First-principles data

Q: What does PBE+U give for KAlV3O8 in Cm?
A: The atomic volume is 11.2 Å³/atom.

Task: estimate the PBEsol result for TiWO₅ in I4mm.
Answer: atomic volume 17.3 Å³/atom